First-principles data

According to rev-vdW-DF2, the band of the Si-O stretch of OH bonded to Si (mixed with the bend of OH bonded to Si; motion of the slab's own bonds; the lower in wavenumber of 2 such; 2 modes per cell) at the reacting site before the step B-O-H* + HfCl4 → B-O-HfCl3* + HCl (earlier: BCl3 binds at O-H and loses Cl as HCl, then H2O replaces the grafted group's Cl with OH, releasing HCl (twice)) on (101) surface of α-cristobalite SiO2 with 4.9 Q³ silanols/nm² (1.6 nm² cell) (remark: such values missed their lab check in r2SCAN+rVV10) has an intensity-weighted mean harmonic frequency of 883 1/cm.